When 4H-SiC (000-1) covered by PtZn is calculated with r2SCAN, the specific interfacial energy is 1.25 J m⁻².

We ran r2SCAN on a-HfO2 with a Zn3Lu overlayer (remark: a learned potential made the glass; this method failed a lab check: effective work function on HfO₂) and found that its EWF is 3.442 eV.

When C2/c Nb2O5 (100) on top of R-3m Ba3V2O8 (0001) is calculated with r2SCAN+rVV10, the W_sep is 0.69 J m⁻², the minimum atom–atom distance between film and substrate is 2.03 Å and the interface dipole (ID) is 2.45 eV.

We ran r2SCAN+rVV10 on Fd-3m Si (111) on top of P4_12_12 TeO2 (110) and found that its minimum atom–atom distance between film and substrate is 1.67 Å.

We ran r2SCAN+rVV10 on Fd-3m LuIr2 (110) on top of P2/c Lu2WO6 (001) and found that its minimum atom–atom distance between film and substrate is 2.11 Å and its interface dipole (ID) is 0.53 eV.

When Sn in place of Si at the interface of MoSi2(110) on Si(001) (1.12×10¹⁴ per cm²) is calculated with HSE06 (remark: an idealized interface; the same calculation in r2SCAN failed its lab check), the segregation energy relative to bulk silicon is -0.42 eV, the interface segregation energy with respect to a bulk-like site in MoSi2 is -1.84 eV, the site energy inside MoSi2 with respect to that inside Si is 1.41 eV and the change in n-type Schottky barrier height (doped − undoped) is -0.02 eV.

When Fm-3m LaSe (100) on top of P6_3/mmc CuScO2 (10-10) is calculated with r2SCAN+rVV10, the minimum atom–atom distance between film and substrate is 2.19 Å and the interface dipole (ID) is -1.09 eV.

When F-43m InAs (100) grown on Pm-3m PbTiO3 (100) is calculated with r2SCAN+rVV10 with HSE06 band edges, the valence-band edge of InAs above that of PbTiO3 is 2.24 eV and the conduction-band edge of InAs above that of PbTiO3 is -0.17 eV.

We ran r2SCAN with HSE06 band edges on 6H-SiC (000-1) covered by RuZn3 (remark: this method failed its lab check) and found that its electron injection barrier is 0.83 eV and its hole injection barrier is 2.08 eV.

When Pm-3m TaIr3 (100) on top of Fm-3m MgO (100) is calculated with r2SCAN+rVV10 with HSE06 band edges (remark: this method failed a lab check: a barrier's change between two metals on one substrate), the electron injection barrier is 2.80 eV and the hole injection barrier is 3.89 eV.

We ran r2SCAN+rVV10 with HSE06 band edges on Pnma Ca3SiO (100) grown on Pm-3m Ca3SnO (110) and found that its valence-band edge of Ca3SiO above that of Ca3SnO is -0.47 eV and its conduction-band edge of Ca3SiO above that of Ca3SnO is -0.16 eV.

When a bilayer of LuPS4 is calculated with r2SCAN+rVV10, the interlayer normal stiffness is 38.4 GPa/nm, the tangential stiffness is 14.0 GPa/nm and the vertical gap between the layers' outermost atomic centres is 1.716 Å.

We ran r2SCAN+rVV10 with HSE06 band edges on P-62m Pd2Si(10-10) on P21/m TiS3(001) (remark: this method failed a lab check: a barrier's change between two metals on one substrate) and found that its electron injection barrier is 0.29 eV and its hole injection barrier is 0.80 eV.

We ran r2SCAN+rVV10 with HSE06 band edges on Pm-3m LaSn3 (110) on top of Imma Zn2SnO4 (010) [spinel (110)] (remark: this method failed a lab check: a barrier's change between two metals on one substrate) and found that its electron injection barrier is 0.14 eV and its hole injection barrier is 2.68 eV.

When F-43m LiAlGe (100) grown on I4_1/amd BaCu2O2 (001) is calculated with r2SCAN+rVV10 with HSE06 band edges, the valence-band edge of LiAlGe above that of BaCu2O2 is 2.64 eV and the conduction-band edge of LiAlGe above that of BaCu2O2 is 0.38 eV.

We ran r2SCAN on Ge (110) covered by PdSn4 and found that its specific interfacial energy is 0.77 J m⁻².

When a Ru (0001)/CeO2 (110) stack is calculated with r2SCAN+rVV10 with HSE06 band edges, the electron injection barrier is 0.83 eV.

We ran r2SCAN with HSE06 band edges on 3C-SiC (001) covered by AuCu (remark: this method failed its lab check) and found that its electron injection barrier is 0.13 eV and its hole injection barrier is 2.09 eV.

We ran r2SCAN with HSE06 band edges on InGaAs2 (001) covered by RhO2 (remark: this method failed its lab check) and found that its electron injection barrier is 0.49 eV and its hole injection barrier is 0.02 eV.

When the interface of InPSb (12.5% Sb) with InP (substrate: InP(001)) is calculated with HSE06 with spin–orbit coupling, the conduction-band edge of InP above that of InP0.875Sb0.125 is 0.095 eV, the valence-band edge of InP0.875Sb0.125 above that of InP is 0.364 eV, the calculated E_g(InP0.875Sb0.125) is 0.925 eV and the calculated E_g(InP) is 1.384 eV.

We ran r2SCAN+rVV10 with HSE06 band edges on F-43m CuBr (110) grown on I-42d CuInS2 (110) (remark: this method missed its lab check) and found that its valence-band edge of CuBr above that of CuInS2 is -0.49 eV and its conduction-band edge of CuBr above that of CuInS2 is 0.51 eV.

We ran r2SCAN+rVV10 on Im-3m Fe (110) on top of C2/m TaAs2 (20-1) and found that its W_sep is 3.50 J m⁻², its minimum atom–atom distance between film and substrate is 2.31 Å and its contact potential is -0.17 eV.

When phosphorus substitution for arsenic at the TiN(001)/In0.5Ga0.5As(001) interface (0.72×10¹⁴ per cm²) is calculated with r2SCAN (remark: the Fermi level reaches a band edge; an idealized interface; this method failed its lab check on Si and Ge), the change in n-type Schottky barrier height (doped − undoped) is 0.01 eV.

We ran r2SCAN+rVV10 on Fm-3m MnS (100) on top of Pnma Ca2Si (001) and found that its W_sep is 1.09 J m⁻², its minimum atom–atom distance between film and substrate is 2.47 Å and its interface dipole (ID) is 0.85 eV.